Simulation summary

Q: What does r²SCAN+rVV10 give for ZrO2 in the antipolar Pbca structure, dual-substituted on the cation sublattice with 6.25% Al and 6.25% V (cell and ions relaxed to zero stress, single Zr28Al2V2O64 SQS cell)?
A: The CN_eff(Al) is 5.5, the mean bond distance of Al to its bonded neighbours is 1.964 angstrom, the CN_eff(Zr) is 6.7, the mean bond distance of Zr to its bonded neighbours is 2.142 angstrom, the CN_eff(V) is 5.1 and the mean bond distance of V to its bonded neighbours is 1.899 angstrom.

Q: What does r²SCAN+rVV10 give for the reaction Ga-O + CH3OH → Ga-OCH3 + H-O of one molecule with one Ga-O bond in InGaZnO4 glass (at a typical 1.86 Å Ga–O bond (attacked Ga with CN = 5 to O, leaving O bound to 2 Ga + 1 In + 1 Zn, angles 91°, 100° and 158° to the bond)) (remark: this method missed its lab check on reaction energies; a learned potential made the glass; other bonds change too; the search is unsure in glasses with a metal; the attacked bond doesn't fully break; includes a lasting rearrangement of the glass)?
A: The net reaction energy E_rxn (reference: molecule in vacuum and empty glass matrix, negative values favorable) is 1.83 eV.

Q: What does r2SCAN meta-GGA give for an O atom (bonded to 1 In, 1 Ga and 2 Zn; 3.13 Å from the defect) at an O vacancy holding one H (charge +1; as H on metal; the missing O was bonded to 2 In and 2 Zn; nearest metals Zn at 1.7 Å, In at 2.2 Å, In at 2.5 Å, Zn at 2.7 Å and Ga at 3.2 Å) in amorphous indium gallium zinc oxide with an atomic ratio of In:Ga:Zn = 1:1:2 (remark: not checked against measurements; a learned potential made the glass; without the cell's charged background, about 0.2 eV higher per unit of positive charge; with the core hole its sign may differ)?
A: The initial-state O 1s core-level shift (CLS) from the mean O binding energy in the defect-free film is 0.31 eV and the change in the atom's initial-state O 1s binding energy on introducing the defect is 0.13 eV.

Task: estimate the r²SCAN molecular dynamics result for a recoiling As atom in InGaAs2 (CuAu-ordered zinc blende structure, bonded to 2 Ga and 2 In, 144-atom cell at 0 K, kicked along [1 -0.15 -0.7], 42° from pointing at a bonded neighbour, on a line that passes 1.1 Å from the As atom 4.2 Å ahead).
Answer: greatest distance of the primary recoil atom from its original site for an initial kinetic energy of 6.91 eV 2.32 angstrom, greatest distance of the primary recoil atom from its original site for an initial kinetic energy of 8.29 eV 2.61 angstrom, greatest distance of the primary recoil atom from its original site for an initial kinetic energy of 9.95 eV 2.94 angstrom, greatest distance of the primary recoil atom from its original site for an initial kinetic energy of 11.9 eV 3.36 angstrom, greatest distance of the primary recoil atom from its original site for an initial kinetic energy of 14.3 eV 4.08 angstrom and greatest distance of the primary recoil atom from its original site for an initial kinetic energy of 15.7 eV 5.40 angstrom